First-principles data

SrCuCrAs2 (space group I-4m2), (100) slab, 6.0 Å thick film
functional: PBEsol+DMFT
max. long-lived d moment (PM state): 3.774 μB
largest instantaneous d-electron local moment: 3.951 μB

Ti2RhSi2 (space group P4/mbm), (100) surface, 9.1 Å film
functional: r2SCAN
E_vac − E_F: 4.17 eV

Y2PbTe4 (space group C2/m)
functional: MACE-MPA-0 (machine-learned potential)
bulk modulus: 31 GPa

MnPd7 (space group Fm-3m), copper replacing palladium (next to 12 Pd), on 1 of 28 sublattice sites
functional: HSE06
remark: not the ground state
average DOS within approximately ±0.4 eV of the Fermi level: 0.475 states/eV per atom
spin polarisation in the vicinity of the Fermi level: -60.42 %
maximum atom-resolved spin moment: 4.543 μB

MgMnSn (space group P4/nmm), lead replacing tin, on 1 of 8 sublattice sites
functional: HSE06
average DOS within approximately ±0.4 eV of the Fermi level: 0.273 states/eV per atom
spin polarisation in the vicinity of the Fermi level: -17.12 %
net magnetic moment of the simulation cell (spin only): 33.54 μB
maximum atom-resolved spin moment: 4.409 μB

Si4C (space group Imm2), bismuth replacing silicon (site 2 of 5), on 1 of 40 sublattice sites
functional: LDA
remark: doubtful: it includes the strain energy of another functional's geometry
substitutional energy: 3.30 eV

LuNi4Cd (space group F-43m), neutral helium in an interstitial position, periodic cell with 24 atoms
functional: r2SCAN
maximum atomic displacement in the host lattice: 0.261 Å

Hf2Zn3Al3 (space group Pmmm), gallium replacing zinc (next to 4 Al, 4 Hf and 4 Zn), on 1 of 12 sublattice sites
functional: HSE06
substitutional energy: -0.34 eV

Ga3AlN2P2 (space group R3m), (11-20) slab, 8.8 Å thick film
functional: vdW-DF3-opt2
IP: 5.27 eV

Hf3Pd3Zn2 (space group P6_3/mcm), indium replacing palladium, on 1 of 12 sublattice sites
functional: r²SCAN+rVV10+SOC
average DOS within approximately ±0.4 eV of the Fermi level: 0.539 states/eV per atom

In3AlNP3 (space group R3m), neutral vacancy on the phosphorus sublattice (site 2 of 6), 48-atom simulation cell, with respect to the elemental phases
functional: LDA
remark: doubtful: it includes the strain energy of another functional's geometry
energy of formation: 3.75 eV

Zr4AlAs (space group P4/mcc), neutral nitrogen in an interstitial position, periodic cell with 24 atoms
functional: PBEsol
average DOS within approximately ±0.4 eV of the Fermi level: 0.680 states/eV per atom

Hf4AlC2Se (space group P-6m2), neutral antisite selenium on the carbon sublattice, 32-atom simulation cell, with respect to the elemental phases
functional: MS-PBEl
remark: doubtful: it includes the strain energy of another functional's geometry
energy of formation: 2.22 eV

Ga5AlN3As3 (space group P31m), germanium replacing arsenic (next to 1 Al and 3 Ga), on 1 of 9 sublattice sites
functional: N12
average DOS within approximately ±0.4 eV of the Fermi level: 0.142 states/eV per atom

Ni2TeSe3, neutral vacancy on the nickel sublattice (next to 4 Se and 2 Te) in a sheet, periodic cell with 36 atoms
functional: HSE03
average DOS within approximately ±0.4 eV of the Fermi level: 0.313 states/eV per atom

Pt2Pd3Zn2 (space group C2/m), (100) slab, 4.4 Å thick film
functional: r2SCAN
specific surface energy: 1.81 J m⁻²

HfZrMoN3 (space group P6_3mc)
functional: r2SCAN
unit cell dimension a: 3.048 Å
unit-cell parameter c: 16.64 Å

La5As4Bi (space group I4/mmm), (110) surface, 9.3 Å film
functional: HSE12s
remark: doubtful: the gap is so narrow that the bands may be crossed or inverted
calculated band gap: 0.06 eV

Ti2WAl (space group P4/mmm), (110) slab, 6.8 Å thick film
functional: optB88-vdW
E_vac − E_F: 4.83 eV

Ca4Ga2Al (space group R-3m), (10-11) slab, 4.4 Å thick film
functional: r2SCAN
nearest-neighbor distance averaged over all atoms: 2.954 Å
extent of the slab's atomic coordinates along the surface normal: 3.836 Å
closest atom–atom distance: 2.897 Å

TiAu2Al (space group P4/mmm)
functional: OFR2
net magnetic moment μ: 0.26 μB/atom

PdNi2Al3 (space group P4/mmm), (101) slab, 5.5 Å thick film
functional: HSE06
E_vac − E_F: 4.45 eV

Zr2Co2Sn (space group Cmmm), (110) slab, 14.9 Å thick film
functional: v2-sregTM
average DOS within approximately ±0.2 eV of the Fermi level: 0.906 states/eV per atom

Mg2Ge (magnesium germanide) (space group P31m), lead replacing magnesium (4-fold site), on 1 of 18 sublattice sites
functional: LDA
average DOS within approximately ±0.4 eV of the Fermi level: 0.288 states/eV per atom